Simulation summary

- wurtzite AlN (space group P63mc), Be on Al's site next to a vacancy of N, charge -1, spin 1/2, about Cs symmetry: r2SCAN on HSE06 geometries net spin on all the Al atoms 0.71 electrons, net spin on all the Be atoms 0.00 electrons, net spin on all the N atoms 0.29 electrons
- alpha-Al2O3, La(Al)–Cu(i), charge +3, spin 1, about C1 symmetry: PBEsol on HSE06 geometries net spin on all the Al atoms 0.01 electrons, net spin on all the Cu atoms 0.87 electrons, net spin on all the La atoms 0.01 electrons, net spin on all the O atoms 1.12 electrons
- wurtzite GaN (space group P63mc), Al on Ga's site next to B on Ga's site, charge +1, spin 1/2, about Cs symmetry: DD-PBE0 on HSE06 geometries net spin on all the Al atoms 0.00 electrons, net spin on all the B atoms 0.00 electrons, net spin on all the Ga atoms -0.01 electrons, net spin on all the N atoms 1.00 electrons
- HfSiO4 (space group I41/amd), Al on Si's site next to F on O's site, charge +1, spin 1/2, about C1 symmetry: r2SCAN on HSE06 geometries net spin on all the Al atoms -0.01 electrons, net spin on all the F atoms 0.00 electrons, net spin on all the Hf atoms -0.03 electrons, net spin on all the O atoms 1.04 electrons, net spin on all the Si atoms -0.01 electrons
- tetragonal SrTiO3 (space group I4/mcm), Al(Ti)–F(O), charge +1, spin 1/2, on the O site with 4 Sr and 2 Ti at a mean 2.49 Å, about C1 symmetry: r2SCAN on HSE06 geometries (remark: some of the distortion may be the host's own) net spin on all the Al atoms -0.01 electrons, net spin on all the F atoms 0.00 electrons, net spin on all the O atoms 1.06 electrons, net spin on all the Sr atoms -0.01 electrons, net spin on all the Ti atoms -0.04 electrons
- HfZrO4 (space group Pc), Al on Zr's site next to N on O's site, polar orthorhombic phase, Hf and Zr in alternate (001) planes, charge -1, spin 1/2, on the O site with 1 Hf and 2 Zr at a mean 2.11 Å, about C1 symmetry: r2SCAN on HSE06 geometries net spin on all the Al atoms -0.01 electrons, net spin on all the Hf atoms -0.01 electrons, net spin on all the N atoms 0.86 electrons, net spin on all the O atoms 0.16 electrons, net spin on all the Zr atoms -0.01 electrons